DFT results

crystal  case  functional  remark  result
the gas-phase dissociation CHF2Br⁺ → CHFBr⁺ + F  -  ωB97M-V//ωB97X-D3(BJ)  not checked against measurements  D(0 K) 2.41 eV
gas-phase dissociation CMe4 → tBu + CH3  parent molecule: neopentane  ωB97M-V//ωB97X-D3(BJ)  not checked against measurements  ΔE_diss(0 K) 3.66 eV